Simulation summary

compound  symmetry  system  theory  adsorption energy E_ads of CO calculated with the HSE06 hybrid functional [eV]
Ag2HgSnTe4  I-42m, tetragonal  (102) slab, slab: large  the study of adsorption in HSE06 (starting from r2SCAN+rVV10's structures)  -0.10
Ag2ZnSiTeS3  Cm, monoclinic  (010) slab  the study of adsorption in HSE06 (starting from r2SCAN's structures)  -0.24